## CsBiTe2 [R3m]
PBEsol results
remark: doubtful
reciprocal of the direction-averaged inverse hole effective mass: 1.555 m_0